Computed values

Calculations on CaTiW(PO4)3 (Cc) with r2SCAN+U yield a total magnetic moment per atom of 0.06 μB per atom.

With r2SCAN+U shifted to the HSE06 gap, we obtain for V<sub>3</sub>OF<sub>5</sub> (#12) a calculated absorption onset relative to the band gap of 0.00 eV, a direct optical absorption onset E<sub>onset</sub> at 10 μm⁻¹ of 0.49 eV, a direct absorption coefficient at 589 nm of 0.31 per μm and an ideal solar cell efficiency η (thickness L = 0.5 μm, direct absorption) of 10.5 %.

With r²SCAN, we obtain for Mg2Rh4GaSi (P4/mmm) an avg. Bader charge (Mg) of 1.61 e, an avg. Bader charge (Rh) of -1.04 e, an avg. Bader charge (Ga) of 0.44 e and an avg. Bader charge (Si) of 0.50 e.

Calculations on Sc2Rh5In (Pbam) with r²SCAN yield a dip position in the reflection spectrum of 670 nm and a dip reflectivity R<sub>dip</sub> of 47 %.